Q: What does mTASK give for cubic BiHgNaSr (space group F-43m) (-3% biaxial strain in the (001) plane) (remark: doubtful)?
A: The effective mass of electrons is 0.27 mₑ.

Task: estimate the SCAN result for rhombohedral Al4InP4Sb (space group R3m) (+2% biaxial strain in the (0001) plane).
Answer: effective mass of electrons 0.37 mₑ

Q: What does PBEsol give for tetragonal BaLi2O2 (space group I41/amd)?
A: The effective mass of electrons is 0.42 mₑ.

Q: What does rVV10 give for triclinic C5H4N2O3Te2 (space group P-1)?
A: The effective mass of electrons is 1.88 mₑ.

Task: estimate the PBEsol result for monoclinic H2KO3PSe (space group Cm).
Answer: effective mass of electrons 0.43 mₑ

Task: estimate the HSE06 result for tetragonal AlAs4B2In (space group I-42m).
Answer: effective mass of electrons 0.23 mₑ

Q: What does r²SCAN give for InGa4As5 (space group Cm)?
A: The effective mass of electrons is 0.04 mₑ.

Q: What does MS2 give for monoclinic BeSb2 (space group P21/c) (at 5 GPa)?
A: The effective mass of electrons is 0.38 mₑ.